amorphous InGaZnO4 (cooled at 3 K/ps), O atom (bonded to 2 In, 1 Ga and 1 Zn; 3.08 Å from the defect) at an O vacancy holding two H (charge 0; as two H on metals; the missing O was bonded to 1 In, 1 Ga and 2 Zn; nearest metals Ga at 1.9 Å, Zn at 2.2 Å, In at 2.4 Å, Zn at 2.5 Å and Ga at 3.5 Å) | r2SCAN (remark: not checked against measurements; a learned potential made the glass; with the core hole its sign may differ) | initial-state oxygen 1s core-electron binding energy minus its mean value in the film without defects: -0.03 eV | defect-induced initial-state shift in the O 1s binding energy of the same atom: -0.34 eV